Zr$_3$Au$_3$Cu$_2$ (space group P$\bar{6}$2m), scandium at the zirconium position, substituted fraction x = 1/9 / PBEsol / substitutional energy -0.46 eV
In$_4$P$_2$AsSb (space group Cm), sulfur at the arsenic position (site 2 of 2), substituted fraction x = 1/4 / r2SCAN / substitutional energy 0.03 eV
La$_5$Ag (space group P4/mmm), copper at the silver position, substituted fraction x = 1/4 / PBEsol / substitutional energy 0.34 eV
LuAuAl (space group P31m), zinc at the aluminum position, substituted fraction x = 1/9 / PET-OMat-S (machine-learned potential) / substitutional energy 0.33 eV
Cr2Co3Ni3 (space group Pmmm), Mn substituting for Ni (next to 6 Co, 4 Cr and 2 Ni), 1 in 12 / MACE-MPA-0 (machine-learned potential) / substitutional energy 0.01 eV
Co$_4$AgAl$_5$ (space group P4/mmm), indium at the silver position, substituted fraction x = 1/4 / MACE-MPA-0 (machine-learned potential) / substitutional energy 0.93 eV
KIrS$_2$ (space group R3m), arsenic at the sulfur position (site 1 of 2), substituted fraction x = 1/14 / MACE-MPA-0 (machine-learned potential) / substitutional energy 0.90 eV
Hf$_5$Sn$_3$ (space group P6$_3$/mcm), zirconium at the hafnium position (8-fold site), substituted fraction x = 1/20 / r2SCAN / substitutional energy -0.28 eV